Simulation summary

Calculations on Mn3FeAu8Zn4 (Pm-3m) with MACE-MPA-0 (machine-learned potential) yield a formation energy of -0.12 eV per atom.

Calculations on CsRbZn2P2 (11-20) (P-3m1) (10.2 Å slab) with GGA-PBEsol yield a surface energy of 0.43 J/m².

Calculations on a substitutional Se impurity at the P site in Cd2Si2PAs3 (C2) (1 in every 4 substituted) with r2SCAN+rVV10 yield a substitution energy of 0.78 eV.

With r2SCAN+rVV10, we obtain for ZrSi2O6 (001) (C2/c) (7.6 Å slab) an electron affinity of 2.80 eV.

Calculations on the (100) surface of Nb5In2 (C2/m) (14.9 Å film) with HSE yield a work function of 3.68 eV.

Calculations on TiPd2O6 (P-31m) with HSE yield a theoretical band gap of 2.18 eV.

With PET-OMat-S (machine-learned potential), we obtain for a substitutional Zr impurity at the Al site (site 1 of 2) in D022 titanium trialuminide (I4/mmm) (1 in every 27 substituted) a substitution energy of 0.43 eV.

Calculations on a neutral V vacancy in TiAlV2C4 (P-1) (32-atom cell) with LDA yield a density of states within about 0.4 eV of the Fermi level of 0.321 states/eV per atom.

With mBEEF, we obtain for a substitutional Si impurity at the Sb site in LaNiSb (P6_3/mmc) (1 in every 8 substituted) a density of states within about 0.4 eV of the Fermi level of 0.537 states/eV per atom.

Calculations on Al7P4Sb2As (P1) with GGA-PBEsol yield a static dielectric constant of 11.9.

With HSE12s, we obtain for the (100) surface of SrZnIn2Sn (I4mm) (7.1 Å film) (remark: doubtful) a density of states within about 0.2 eV of the Fermi level of 0.360 states/eV per atom.

Calculations on K2ScSbTe4 (P2/m) with mBEEF yield an electron effective mass of 0.24 electron masses.

With r2SCAN+SOC, we obtain for Nb5Mo (P4/mmm) a volume of 17.6 Å³ per atom.

With r²SCAN, we obtain for the (0001) surface of bismuth selenide (Bi2Se3) (R-3c) (13.0 Å slab) a surface energy of 0.29 J/m².

With r²SCAN, we obtain for a substitutional Te impurity at the Ni site in rhombohedral perovskite LaNiO3 (doped with 25% tellurium) a density of states within about 0.4 eV of the Fermi level of 0.007 states/eV per atom, a net spin moment of the cell of 6 μB and a largest spin moment on one atom of 1.680 μB.

Calculations on Au2ZnAl2 (010) (Pmmn) (4.3 Å slab) with HSE yield a work function of 4.39 eV.